DFT results

O vacancy plus N close to the interface between HfO₂ and the (0001) face of GaN, 0.8 Å inside the a-HfO₂ layer, measured from interface 1 with the Ga-face (0001) of GaN | DFT-HSE06 (remark: one site in one model; this method missed its lab check) | isotropic hyperfine coupling constant A_iso of the 14N nucleus with the most spin density, charge state +2 16.9 MHz
an O vacancy with 2 N in place of 2 O beside it near the interface of amorphous HfO2 on monolayer WS2, 1.1 Å into the amorphous HfO2 from interface 1 | HSE06+D3(BJ) (remark: one site in one model; involves a charge at which two N have bonded as N2 or its anion; this method missed its lab check) | isotropic hyperfine coupling constant A_iso of the 14N nucleus with the most spin density, charge state +3 23.5 MHz